Computed values

Crystal	System	Method	Remark	Thermodynamic threshold energy at 0 K [eV]
electron-induced loss of a singly charged iodine cation from gas-phase MoI₃ leaving neutral MoI₂ and 2 free electrons	-	B2GP-PLYP-D3(BJ)//ωB97X-D3(BJ)	not checked against measurements; includes a large, rough spin-orbit shift	13.06
gas-phase electron-impact dissociative ionization e + FeF(CO) → Fe(CO)⁺ + F + 2e	-	PBE0-D3(BJ)//ωB97X-D3(BJ)	not checked against measurements	12.28
ion-pair production in the gas phase (e + GeOI₂ → GeI₂⁺ + O⁻ + e)	-	CCSD(T)//ωB97X-D3(BJ)	not checked against measurements	11.21
the gas-phase ion-pair formation e⁻ + WH2F4 → WH2F3⁺ + F⁻ + e⁻	-	r2SCAN-D4//ωB97X-D3(BJ)	not checked against measurements	10.24
gas-phase dissociative ionization e⁻ + InMe2(StBu) → InMe2⁺ + StBu + 2 e⁻	-	PBE0-D3(BJ)//ωB97X-D3(BJ)	not checked against measurements	8.94
Cl⁻ production by DEA to gas-phase InCl₃(AsH₃) with InCl₂(AsH₃) as the neutral fragment	-	ωB97M-V//ωB97X-D3(BJ)	not checked against measurements	0.32
the gas-phase dissociative ionization e⁻ + RuFCl2 → RuFCl⁺ + Cl + 2 e⁻	-	r2SCAN-D4//ωB97X-D3(BJ)	not checked against measurements	12.60
O⁻ production by DEA to gas-phase Sn(O)H with SnH as the neutral fragment	-	r2SCAN-D4//ωB97X-D3(BJ)	not checked against measurements	2.35
gas-phase dissociative ionization e⁻ + SeH(OEt) → SeH⁺ + OEt + 2 e⁻	-	ωB97M-V//ωB97X-D3(BJ)	not checked against measurements; a structure keeps a stray imaginary mode	11.84
the gas-phase ion-pair formation e⁻ + AlCl(NEtMe) → AlCl⁻ + NEtMe⁺ (rearranged) + e⁻	-	ωB97M-V//ωB97X-D3(BJ)	not checked against measurements	6.84
gas-phase dissociative electron attachment e⁻ + AlMe3 → AlMe2⁻ + CH3	-	ωB97M-V//ωB97X-D3(BJ)	not checked against measurements	2.70
the gas-phase dissociative ionization e⁻ + AlMe(NCO) → Al(NCO)⁺ + CH3 + 2 e⁻	-	CCSD(T)//ωB97X-D3(BJ)	not checked against measurements	10.61
gas-phase dissociative ionization e⁻ + MoO2Cl2(NHMe2) → MoO2Cl2⁺ + HNMe2 + 2 e⁻	-	ωB97M-V//ωB97X-D3(BJ)	not checked against measurements	12.60
the gas-phase ion-pair formation e⁻ + SiHMeCl → SiHCl⁻ + CH3⁺ + e⁻	-	ωB97M-V//ωB97X-D3(BJ)	not checked against measurements	11.04
dissociative (e,2e) reaction of gas-phase BBr leading to Br⁺ and atomic B	-	CCSD(T)//ωB97X-D3(BJ)	not checked against measurements	16.00
Cl⁻ production by DEA to gas-phase Sb(CF₃)Cl₂ with Sb(CF₃)Cl as the neutral fragment	-	CCSD(T)//ωB97X-D3(BJ)	not checked against measurements	-0.20
gas-phase dissociative electron attachment e⁻ + SiH3(nBu) → SiH3⁻ + nBu	-	PBE0-D3(BJ)//ωB97X-D3(BJ)	not checked against measurements	2.14
gas-phase dissociative ionization e⁻ + SnH3(SMe) → SnH2(SMe)⁺ + H + 2 e⁻	-	CCSD(T)//ωB97X-D3(BJ)	not checked against measurements	10.12
ion-pair production in the gas phase (e + FeO₂ → FeO⁺ + O⁻ + e)	-	r2SCAN-D4//ωB97X-D3(BJ)	not checked against measurements; a ground state's spin is unsure	11.81
ionizing electron–RhCl₂(OH) collision producing RhCl₂ + OH⁺ + 2e in the gas phase	-	PBE0-D3(BJ)//ωB97X-D3(BJ)	not checked against measurements; a ground state's spin is unsure	15.06
ZrClI⁻ + Cl dissociation channel of electron attachment to an isolated ZrCl₂I molecule	-	PBE0-D3(BJ)//ωB97X-D3(BJ)	not checked against measurements; a ground state's spin is unsure	3.84
gas-phase dissociative ionization e⁻ + P(vinyl) → P⁺ + C2H3 + 2 e⁻	-	CCSD(T)//ωB97X-D3(BJ)	not checked against measurements	14.02
gas-phase dissociative ionization e⁻ + GeCl2(py) → GeCl2 + pyridine⁺ + 2 e⁻	py: pyridine	PBE0-D3(BJ)//ωB97X-D3(BJ)	not checked against measurements	9.95
gas-phase ion-pair formation e⁻ + SiCl2(OMe) → SiCl2⁻ + OCH3⁺ (rearranged) + e⁻	-	PBE0-D3(BJ)//ωB97X-D3(BJ)	not checked against measurements	9.06